formula, space group, case, theory, remark, result
RhAg, No. 164, -, LDA (VWN)+SOC, -, density of states N(E) averaged over approximately EF ± 0.2 eV 1.114 states/eV per atom; average vF 3.284 10⁵ m/s
C, No. 166, +3.6% shear strain between [1-100] and [0001], r²SCAN+rVV10, -, lowest zone-centre optic mode frequency (negative when imaginary) 31.97 cm⁻¹
PbZnSe2, No. 31, -, evGW@r²SCAN, -, calculated band gap 2.0 eV
Sc3VN4, No. 65, -, GGA-PBEsol, -, formation energy from the elements -1.8 eV per atom
TiTa2Mn, No. 123, -, HISS+SOC, -, density of states N(E) averaged over approximately EF ± 0.2 eV 0.580 states/eV per atom; average vF 4.686 10⁵ m/s
K2HfTeO6, Fm-3m, -, r²SCAN, without LO-TO splitting, highest optical phonon frequency at Γ 849 cm⁻¹
Pb3ZnSe2Te2, R3m, -, r²SCAN, -, average electron effective mass 0.20 m₀
B27 TiSi, -, -, GGA-PBEsol, -, average volume per atom 15 Å³/atom